crystal	symmetry	system	theory	remark	result
ZrO2	P42/nmc	interstitial Ni	DD-RSH-CAM	a lower state may be missing; this method missed its lab check on levels	ZPL (h⁺ capture at q = +1) 5.24 eV; Franck–Condon relaxation energy on hole trapping by the +1 charge state 1.47 eV; avg. phonon energy (h⁺ capture at q = +1) 57 meV; S (Huang–Rhys, lower bound) for h⁺ capture at q = +1 26.0; classical activation barrier to radiationless hole capture at a centre of charge +1 2.42 eV; luminescence band maximum for radiative capture of a hole by the defect with charge +1 3.77 eV
disilicon dinitride oxide (Si2ON2)	Cmc21	vanadium substitutional on Si	r2SCAN with HSE06 band edges	this method missed its lab check on levels	ZPL (h⁺ capture at q = -1) 3.64 eV; Franck–Condon relaxation energy on hole trapping by the -1 charge state 0.86 eV; avg. phonon energy (h⁺ capture at q = -1) 105 meV; S (Huang–Rhys, lower bound) for h⁺ capture at q = -1 8.2; classical activation barrier to radiationless hole capture at a centre of charge -1 2.23 eV; PL band width W(300 K) for hole capture by the -1 state 0.72 eV
α-silicon nitride	P31c	B_i center	r2SCAN with HSE06 band edges	a lower state may be missing	ZPL (h⁺ capture at q = -1) 3.53 eV; Franck–Condon relaxation energy on hole trapping by the -1 charge state 0.78 eV; PL band width W(300 K) for hole capture by the -1 state 0.72 eV
h-boron nitride	P63/mmc	P_B center	DD-RSH-CAM	-	zero-phonon line energy E_ZPL for capture of an electron by the defect with charge +1 4.38 eV; dFC (electron capture, initial charge state +1) 1.14 eV; ⟨ħω⟩ (e⁻ capture, initial q = +1) 103 meV; lower-bound Huang-Rhys factor for capture of an electron by the defect with charge +1 11.1; classical nonradiative multiphonon (NMP) barrier for electron capture in charge state +1 2.31 eV; vertical emission energy for radiative electron capture by the +1 state 3.24 eV
2H-molybdenum diselenide	-	As_Mo center	r2SCAN+rVV10 with HSE06 band edges	this method missed its lab check on levels	zero-phonon line energy E_ZPL for capture of an electron by the defect with charge 0 0.78 eV; dFC (electron capture, initial charge state 0) 0.03 eV; spectral width of the emission at T = 300 K (e⁻ capture, initial q = 0) 0.09 eV
diamond-cubic Ge	Fd-3m	Rh on Ge's site	DD-RSH-CAM	an unsure finite-size correction; this method missed its lab check on levels	zero-phonon line energy E_ZPL for capture of an electron by the defect with charge 0 0.39 eV
YAG (YAG)	Ia-3d	Mo_Al center, at the 16a Wyckoff position with 6 O nearest neighbours, average distance 1.92 Å	DD-RSH-CAM	-	ZPL (h⁺ capture at q = 0) 4.45 eV; Franck–Condon relaxation energy on hole trapping by the 0 charge state 1.19 eV; avg. phonon energy (h⁺ capture at q = 0) 82 meV; S (Huang–Rhys, lower bound) for h⁺ capture at q = 0 14.5; classical activation barrier to radiationless hole capture at a centre of charge 0 2.23 eV; luminescence band maximum for radiative capture of a hole by the defect with charge 0 3.26 eV
2H-molybdenum disulfide	P63/mmc	Ca_Mo center	HSE06	the carriers may be the host's own	ZPL (h⁺ capture at q = -2) 0.79 eV; Franck–Condon relaxation energy on hole trapping by the -2 charge state 0.04 eV; luminescence band maximum for radiative capture of a hole by the defect with charge -2 0.75 eV; PL band width W(300 K) for hole capture by the -2 state 0.11 eV
HZO (HfZrO4)	P21	C_Zr center, alloy with ordered site occupancies	DD-RSH-CAM	a charge may not be stable	zero-phonon line energy E_ZPL for capture of an electron by the defect with charge +1 5.06 eV; dFC (electron capture, initial charge state +1) 1.48 eV; ⟨ħω⟩ (e⁻ capture, initial q = +1) 55 meV; lower-bound Huang-Rhys factor for capture of an electron by the defect with charge +1 26.8; classical nonradiative multiphonon (NMP) barrier for electron capture in charge state +1 2.17 eV; vertical emission energy for radiative electron capture by the +1 state 3.58 eV
alpha-aluminum fluoride	R-3c	W_i center	HSE06	a lower state may be missing; this method missed its lab check on levels	zero-phonon line energy E_ZPL for capture of an electron by the defect with charge +3 6.42 eV; dFC (electron capture, initial charge state +3) 3.14 eV; ⟨ħω⟩ (e⁻ capture, initial q = +3) 45 meV; lower-bound Huang-Rhys factor for capture of an electron by the defect with charge +3 69.8; classical nonradiative multiphonon (NMP) barrier for electron capture in charge state +3 0.85 eV; vertical emission energy for radiative electron capture by the +3 state 3.27 eV
B-tantalum pentoxide	-	vanadium substitutional on Ta	r2SCAN with HSE06 band edges	this method missed its lab check on levels	ZPL (h⁺ capture at q = -1) 2.75 eV; Franck–Condon relaxation energy on hole trapping by the -1 charge state 0.76 eV; avg. phonon energy (h⁺ capture at q = -1) 82 meV; S (Huang–Rhys, lower bound) for h⁺ capture at q = -1 9.2; classical activation barrier to radiationless hole capture at a centre of charge -1 1.31 eV; PL band width W(300 K) for hole capture by the -1 state 0.61 eV
2H-tungsten diselenide	P63/mmc	Cu_W center	HSE06	this method missed its lab check on levels	zero-phonon line energy E_ZPL for capture of an electron by the defect with charge 0 0.96 eV; dFC (electron capture, initial charge state 0) 0.07 eV; vertical emission energy for radiative electron capture by the 0 state 0.89 eV; spectral width of the emission at T = 300 K (e⁻ capture, initial q = 0) 0.14 eV
PZT 50/50 (Pb2ZrTiO6)	R3m	N_i center	HSE06	a lower state may be missing; this method missed its lab check on levels	zero-phonon line energy E_ZPL for capture of an electron by the defect with charge 0 2.19 eV; dFC (electron capture, initial charge state 0) 1.06 eV; ⟨ħω⟩ (e⁻ capture, initial q = 0) 71 meV; classical nonradiative multiphonon (NMP) barrier for electron capture in charge state 0 0.30 eV; vertical emission energy for radiative electron capture by the 0 state 1.13 eV; spectral width of the emission at T = 300 K (e⁻ capture, initial q = 0) 0.69 eV
zinc blende SiC	-	manganese replacing carbon	r2SCAN with HSE06 band edges	this method missed its lab check on levels	ZPL (h⁺ capture at q = +1) 1.42 eV; Franck–Condon relaxation energy on hole trapping by the +1 charge state 0.66 eV; avg. phonon energy (h⁺ capture at q = +1) 51 meV; S (Huang–Rhys, lower bound) for h⁺ capture at q = +1 13.0; classical activation barrier to radiationless hole capture at a centre of charge +1 0.22 eV; PL band width W(300 K) for hole capture by the +1 state 0.50 eV
InAl7N8	Cm	interstitial Ta, an ordered alloy	HSE06	a lower state may be missing; this method missed its lab check on levels	ZPL (h⁺ capture at q = +2) 2.60 eV; Franck–Condon relaxation energy on hole trapping by the +2 charge state 0.61 eV; avg. phonon energy (h⁺ capture at q = +2) 81 meV; S (Huang–Rhys, lower bound) for h⁺ capture at q = +2 7.5; classical activation barrier to radiationless hole capture at a centre of charge +2 1.61 eV; luminescence band maximum for radiative capture of a hole by the defect with charge +2 1.99 eV
baddeleyite-type hafnium oxide	-	vanadium substitutional on Hf	r2SCAN with HSE06 band edges	this method missed its lab check on levels	zero-phonon line energy E_ZPL for capture of an electron by the defect with charge 0 3.02 eV; dFC (electron capture, initial charge state 0) 1.05 eV; ⟨ħω⟩ (e⁻ capture, initial q = 0) 76 meV; lower-bound Huang-Rhys factor for capture of an electron by the defect with charge 0 13.8; classical nonradiative multiphonon (NMP) barrier for electron capture in charge state 0 0.93 eV; spectral width of the emission at T = 300 K (e⁻ capture, initial q = 0) 0.70 eV
anatase titanium dioxide	I41/amd	Cr_i center	r2SCAN with HSE06 band edges	a lower state may be missing; an unsure finite-size correction	zero-phonon line energy E_ZPL for capture of an electron by the defect with charge +5 2.45 eV; dFC (electron capture, initial charge state +5) 0.89 eV; ⟨ħω⟩ (e⁻ capture, initial q = +5) 86 meV; lower-bound Huang-Rhys factor for capture of an electron by the defect with charge +5 10.3; classical nonradiative multiphonon (NMP) barrier for electron capture in charge state +5 0.68 eV; spectral width of the emission at T = 300 K (e⁻ capture, initial q = +5) 0.67 eV
C	Fd-3m	Ga on C's site	r2SCAN with HSE06 band edges	this method missed its lab check on levels	zero-phonon line energy E_ZPL for capture of an electron by the defect with charge 0 3.98 eV; dFC (electron capture, initial charge state 0) 0.17 eV; ⟨ħω⟩ (e⁻ capture, initial q = 0) 140 meV; lower-bound Huang-Rhys factor for capture of an electron by the defect with charge 0 1.2; classical nonradiative multiphonon (NMP) barrier for electron capture in charge state 0 21.87 eV; spectral width of the emission at T = 300 K (e⁻ capture, initial q = 0) 0.36 eV